Simulation summary

Formula & Space group & System & Theory & Remark & Principal ²⁹Si hyperfine value (smallest in size) [MHz] & Principal ²⁹Si hyperfine value (middle in size) [MHz] & Principal ²⁹Si hyperfine value (largest in size) [MHz] \\
\hline
4H-SiC & P63mc & F on C's site next to interstitial O, 4H polytype, charge 0, spin 1/2, on the quasi-cubic site of C, about Cs symmetry, nucleus: Si with 4 C at 1.89 to 1.91 Å, 3.15 Å from the atom with the most spin & HSE06 & probably depends on the cell's size; the isotropic part lacks core polarization & -105 & -105 & -107 \\
beta-trisilicon tetranitride & #176 & germanium at the nitrogen position, charge -2, spin 1/2, on the N site with 3 Si at a mean 1.74 Å, about Cs symmetry, nucleus: Si with 3 N at 1.77 to 1.83 Å and 1 Ge at 2.19 Å, with the most spin & HSE06 & this charge is never the stable one; the isotropic part lacks core polarization & -324 & -331 & -415 \\
α-quartz silicon(IV) oxide & #154 & carbon at the silicon position neighboring germanium at the silicon position, charge +1, spin 1/2, about C1 symmetry, nucleus: Si with 4 O at 1.61 Å, 4.12 Å from the atom with the most spin & HSE06 & the isotropic part lacks core polarization & -0.36 & -0.40 & -1.36 \\
elemental silicon (Si) & - & substitutional rhenium dopant, charge 0, spin 1/2, about D2d symmetry, nucleus: Si with 4 Si at 2.35 to 2.36 Å, 3.86 Å from the atom with the most spin, mean of 8 alike & HSE06 & a mean over unlike nuclei or directions; the isotropic part lacks core polarization & -14.5 & -14.6 & -20.1 \\
zinc-blende SiGe & - & copper interstitial, an ordered alloy, charge 0, spin 1/2, about Td symmetry, nucleus: Si with 4 Ge at 2.40 Å, 9.9 Å from the atom with the most spin, mean of 12 alike & HSE06 & probably depends on the cell's size; the isotropic part lacks core polarization & -3.59 & -3.77 & -4.85 \\
zircon-type hafnium(IV) silicate & - & oxygen vacancy defect neighboring a hydrogen interstitial, charge -2, spin 1/2, about C1 symmetry, nucleus: Si with 4 O at 1.58 to 1.64 Å, 3.23 Å from the atom with the most spin & HSE06 & the isotropic part lacks core polarization & -12.7 & -13.1 & -15.9 \\